{"formula": "Pt2S2SeTe", "sg": "P3m1", "xc": "r2SCAN+rVV10", "density of states within about 0.2 eV of the Fermi energy [states/eV per atom]": 0.184}
{"formula": "MoPAs", "sg": "C2/m", "xc": "optB86b-vdW", "density of states within about 0.2 eV of the Fermi energy [states/eV per atom]": 0.263}
{"formula": "InNi2Sn", "sg": "P6_3/mmc", "xc": "GGA-PBEsol", "density of states within about 0.2 eV of the Fermi energy [states/eV per atom]": 0.352, "modulus of rigidity (Hill average) [GPa]": 54.23, "E_Hill [GPa]": 142.8, "C11 [GPa]": 222.1, "C12 [GPa]": 103.7, "C13 [GPa]": 91.33}
{"formula": "MnNiO2", "sg": "Cmmm", "case": "at 8 GPa", "xc": "MN15-L", "remark": "doubtful", "density of states within about 0.2 eV of the Fermi energy [states/eV per atom]": 0.390, "electron spin polarization in an energy window around EF [%]": 100, "maximum local spin moment [μ_B]": 4.563}
{"formula": "NbCoNiAl", "sg": "F-43m", "case": "at 6 GPa", "xc": "r²SCAN", "density of states within about 0.2 eV of the Fermi energy [states/eV per atom]": 0.678, "mean magnitude of the group velocity on the Fermi surface [10⁵ m/s]": 2.943, "electron spin polarization in an energy window around EF [%]": -54.11, "maximum local spin moment [μ_B]": 1.381}
{"formula": "BiNi2", "sg": "Fd-3m", "xc": "DFT-LDA", "density of states within about 0.2 eV of the Fermi energy [states/eV per atom]": 1.007, "electron spin polarization in an energy window around EF [%]": 10.14, "maximum local spin moment [μ_B]": 0.304}
{"formula": "AgPtScZn", "sg": "F-43m", "case": "on the lattice of ScRhPtZn", "xc": "GGA-PBEsol", "density of states within about 0.2 eV of the Fermi energy [states/eV per atom]": 0.460, "mean magnitude of the group velocity on the Fermi surface [10⁵ m/s]": 6.611, "Drude plasma energy ħω_p averaged over directions [eV]": 6.103, "product of resistivity and electron mean free path, averaged over directions [10⁻¹⁶ Ω m²]": 9.156}
{"formula": "CaNi2Si", "sg": "P6_3/mmc", "xc": "HISS", "density of states within about 0.2 eV of the Fermi energy [states/eV per atom]": 0.367}